Within r2SCAN with semicore states, an O atom (bonded to 2 In and 1 Ga at 1.82 to 2.12 Å) in glassy InGaZnO4 (quenched sample no. 1, free of defects) (remark: such values missed their lab check; a learned potential made the glass) is found to have a quadrupole coupling C_Q of ¹⁷O of 3.97 MHz.